Simulation summary

## purple gold (AuAl2) in Fm-3m, Br diffusing interstitially
r2SCAN + harmonic transition-state theory results
remark: not checked against measurements; the lowest interstitial has a host atom off its site, which may take a high barrier to reach; in the undisturbed crystal it would dissolve less, bind to vacancies much more strongly and perhaps move faster; the barrier differs much at the rougher settings that chose the path; most of the impurity would be trapped at vacancies, so a measured diffusivity would be lower; reaching this path from the most stable site may cost more
log10 of the diffusivity in m²/s (100 °C): -17.5
log10 of the diffusivity in m²/s (400 °C): -13.0
log10 of the diffusivity in m²/s (800 °C): -10.9
activation energy of diffusion (Arrhenius slope at 400 °C): 0.75 eV
log10 of the diffusion prefactor D0 in m²/s (400 °C): -7.3

## WC in P-6m2, B migration by the interstitial mechanism, on the way B takes a site of C and pushes that atom out, in the fastest direction, within the (001) plane
r2SCAN+rVV10 + harmonic transition-state theory on rescaled r2SCAN geometries and vibrations results
remark: not checked against measurements; a lower path may have been missed
log10 of the diffusivity in m²/s (100 °C): -67.5
log10 of the diffusivity in m²/s (400 °C): -40.1
log10 of the diffusivity in m²/s (800 °C): -27.4
activation energy of diffusion (Arrhenius slope at 400 °C): 4.56 eV
log10 of the diffusion prefactor D0 in m²/s (400 °C): -6.0

## aluminium (Al) in Fm-3m, P diffusing interstitially
PBEsol + harmonic transition-state theory on rescaled r2SCAN geometries and vibrations results
remark: not checked against measurements; the barrier differs much at the rougher settings that chose the path; most of the impurity would be trapped at vacancies, so a measured diffusivity would be lower
log10 of the diffusivity in m²/s (100 °C): -9.9
log10 of the diffusivity in m²/s (400 °C): -8.9
log10 of the diffusivity in m²/s (800 °C): -8.5
activation energy of diffusion (Arrhenius slope at 400 °C): 0.16 eV
log10 of the diffusion prefactor D0 in m²/s (400 °C): -7.7

## RuO2 in P42/mnm, C migration by the interstitial mechanism, in the slowest direction, within the (001) plane
r2SCAN + harmonic transition-state theory results
remark: not checked against measurements; run without spin, though r2SCAN would give the crystal moments; one hop wasn't confirmed by a DFT saddle, so a barrier may be higher; most of the impurity would be trapped at vacancies, so a measured diffusivity would be lower
log10 of the diffusivity in m²/s (100 °C): -24.9
log10 of the diffusivity in m²/s (400 °C): -16.6
log10 of the diffusivity in m²/s (800 °C): -12.9
activation energy of diffusion (Arrhenius slope at 400 °C): 1.35 eV
log10 of the diffusion prefactor D0 in m²/s (400 °C): -6.5

## Nb4N3 in I4/mmm, H diffusing interstitially, slowest axis [001], without tunneling correction
r2SCAN + harmonic transition-state theory results
remark: not checked against measurements; a lower path may have been missed
log10 of the diffusivity in m²/s (100 °C): -52.5
log10 of the diffusivity in m²/s (400 °C): -31.2
log10 of the diffusivity in m²/s (800 °C): -21.5
activation energy of diffusion (Arrhenius slope at 400 °C): 3.51 eV
log10 of the diffusion prefactor D0 in m²/s (400 °C): -4.9

## an extra N atom in amorphous Ta75Si25, mean over cells, no tunneling
PBEsol + harmonic transition-state theory on rescaled r2SCAN geometries and vibrations results
remark: not checked against measurements; the glass itself settled at a site, which makes this unsure; a most stable site has a host atom moved to another place, and a lower one may have been missed; for H in metallic glasses such barriers are mostly above the measured ones; a learned potential made the glass; may be off by several orders of magnitude
log10 of the diffusivity in m²/s (25 °C): -49.8
log10 of the diffusivity in m²/s (100 °C): -41.1
log10 of the diffusivity in m²/s (400 °C): -25.6

## an extra S atom in amorphous Ta2N, mean over cells, no tunneling
RPBE + harmonic transition-state theory on rescaled r2SCAN geometries and vibrations results
remark: not checked against measurements; a most stable site has a host atom moved to another place, and a lower one may have been missed; an unconverged hop may be higher; mostly host atoms move at a saddle, so the prefactor is poor; for H in metallic glasses such barriers are mostly above the measured ones; a learned potential made the glass; may be off by several orders of magnitude
log10 of the diffusivity in m²/s (25 °C): -66.4
log10 of the diffusivity in m²/s (100 °C): -54.4
log10 of the diffusivity in m²/s (400 °C): -33.2

## V2AlC in P63/mmc, N migration by the interstitial mechanism, in the slowest direction, along [001]
r2SCAN + harmonic transition-state theory results
remark: not checked against measurements; one saddle of the network is mostly a move of host atoms, with an assumed prefactor; most of the impurity would be trapped at vacancies, so a measured diffusivity would be lower
log10 of the diffusivity in m²/s (100 °C): -58.0
log10 of the diffusivity in m²/s (400 °C): -34.5
log10 of the diffusivity in m²/s (800 °C): -23.7
activation energy of diffusion (Arrhenius slope at 400 °C): 3.90 eV
log10 of the diffusion prefactor D0 in m²/s (400 °C): -5.3